Simulation summary

- ordered W0.5Mo0.5S2, vanadium dopant on a molybdenum site in a sheet, site fraction 1/6: r2SCAN lattice constant a 3.186 Å, lattice constant b 5.520 Å, height between the outermost atoms 3.109 Å, mean distance from the doped site to its 6 nearest neighbours 2.358 Å, change in area per atom 0.195 %
- GaAl6P2As5 (R3m, No. 160): r²SCAN+D3(BJ)-ATM calculated widest gap near the Fermi level 1.651 eV, calculated gap between filled and empty levels 1.651 eV
- CoNi7 (P-6m2, No. 187), B_i⁰ center, 24-atom supercell, Ni-rich conditions: PBEsol formation energy 0.46 eV
- LaCuO3 (R-3c, No. 167): LDA density of states within about 0.4 eV of the Fermi level 0.263 states/eV per atom
- 3R-copper indium oxide, Nb_In center, site fraction 1/7: r2SCAN lattice constant a 3.328 Å, lattice constant c 17.38 Å, mean distance from the doped site to its 6 nearest neighbours 2.082 Å, change in volume per atom 0.969 %
- Li4Ca3Si2N6 (C2/m, No. 12), O_N center (4-fold site), site fraction 1/12: HSE06 calculated widest gap near the Fermi level 3.374 eV, calculated gap between filled and empty levels 0.000 eV
- (010)-oriented Ga5PAs2Sb2 surface (Cm, No. 8), t_film = 6.1 Å: HSE06 calculated smallest direct gap 0.959 eV
- CeZn2Al2 (I4/mmm): HSE06 magnetic moment 0.20 μB per atom